Simulation summary

When an O vacancy near the interface of amorphous SiO2 on amorphous InGaZnO4 (4.1 Å into the amorphous SiO2 from interface 1, at a site bonded to 2 Si, Fermi level at the VBM of amorphous InGaZnO4, against O2 molecules) is calculated with HISS (remark: one site in one model; not checked against measurements), the ΔH_f (q = 0) is 5.99 eV.